## (311) fluorite-type SrF$_2$ surface, 10.6 Å film
PW91 results
VBM depth below vacuum: 7.0 eV
measured: SrF2 (Fm-3m): ionisation energy 10.96 eV (printed as work function, counted from valence band top)

## As$_2$S$_3$ (P2$_1$/c), 2D form, 1 layer
LDA results
VBM depth below vacuum: 6.0 eV

## Al5InN6 (P31m), (10-10) surface, 9.6 Å film
PBE results
VBM depth below vacuum: 6.0 eV

## BiSb$_3$SeTe$_5$ (Cm), 2D form, 2 layers
PBE+D3(BJ) results
remark: doubtful
VBM depth below vacuum: 4.6 eV